monoclinic HfO2 (P21/c), Ba on Hf's site next to Ta on Hf's site, charge -2, spin 1/2, about C1 symmetry
functional: PBEsol on HSE06 geometries
spin population summed over all Ba atoms: 0.00 electrons
spin population summed over all Hf atoms: 0.16 electrons
spin population summed over all O atoms: 0.30 electrons
spin population summed over all Ta atoms: 0.54 electrons